Simulation summary

We ran hybrid DFT (HSE06) on CaSrTeO<sub>5</sub> (P1, no. 1) and found that its computed minimum direct band gap is 4.757 eV.
When CrSnS2 (R-3m) (spins 120° spiral) is calculated with DFT-PBEsol, the computed band gap is 0.00 eV.